- AlIr (Pm-3m), random vacancies on the Al sublattice, 24% of Al sites, equivalent to 11.8 per 100 total lattice sites: GGA-PBEsol shortest distance from Al to the nearest Al 2.69 Å, shortest distance from Al to the nearest Ir 2.43 Å, shortest distance from Ir to the nearest Ir 2.42 Å